DFT results

Q: What does r²SCAN give for an O atom (bonded to 3 Ga; 3.70 Å from the defect) at interstitial H (charge -1; as a hydroxyl; nearest metals Ga at 2.3 Å, Ga at 2.5 Å, Ga at 2.6 Å, Ga at 2.7 Å and Ga at 2.7 Å) in a-In-Ga-O (cation ratio In:Ga = 1:5) (remark: such values missed their lab check; a learned potential made the glass; metals trap two of the electrons, and in HSE06 such forms are almost never as stable as charge +1; includes a lasting rearrangement of the glass)?
A: The ¹⁷O NMR quadrupolar coupling parameter C_Q is 6.44 MHz and the asymmetry η_Q of the quadrupole coupling tensor is 0.32.